LaY2Mn4Sn4 (space group No. 71) by HSEsol -> theoretical band gap 0.00 eV
SrCuSb(11-20) (space group No. 194), 4.5 Å film by hybrid DFT (HSE06) -> theoretical band gap 1.73 eV
YCuBi2 (space group No. 129) by DFT (PBEsol) -> lowest optical phonon at the zone centre (negative if imaginary) 24.29 cm⁻¹
PbFe2P4O14 (space group No. 2) by hybrid DFT (HSE06) (remark: not the ground state) -> theoretical widest gap near the Fermi level 3.744 eV, theoretical gap between filled and empty levels 3.744 eV, largest spin moment on one atom 4.242 μB
CeCr4Mn3O12 (space group No. 204) by HLE17 (remark: not the ground state) -> density of states within about 0.4 eV of the Fermi level 0.251 states/eV per atom, spin polarisation near the Fermi level 100 %, largest spin moment on one atom 3.984 μB
BaSrPtO3 (space group C2/m), (100) surface, 12.9 Å film by hybrid DFT (HSE06) -> theoretical smallest direct gap 2.079 eV
Pt4Au5(1 1 0) (space group No. 139), 12.1 Å film by DFT (PBEsol) -> surface energy 1.93 J/m2
Zr3Ir2NiZnAl2 (space group Amm2), (010) surface, 6.1 Å film by DFT (PBEsol) -> surface energy 2.34 J/m2